Simulation summary

With transition-state theory on rev-vdW-DF2//r2SCAN+rVV10 (no better than guessing on published processes), we obtain for the initial uptake of tetrakis(dimethylamido)titanium after the inhibitor acetic acid (100 Pa; a full layer wherever it stays) on bare Ru(0001) versus amorphous SiO2 with 4.1 OH per nm² (precursor at 10 Pa) (remark: this method missed its lab check on sticking probabilities; first steps on ideal surfaces, not a film's selectivity; one patch of a glass that a learned potential made; the limits are for a further step that takes 1 s or no time; the slab has a lower form; this approach missed its lab check on selectivity; uptake on Ru(0001) is rough; uptake on SiO2 is rough) a minimum log10 ratio of the uptake rate on Ru(0001) to that on SiO₂ at 150 °C of -41.2 and an upper limit of the log10 uptake-rate ratio Ru(0001)/SiO₂ at 150 °C of -39.9.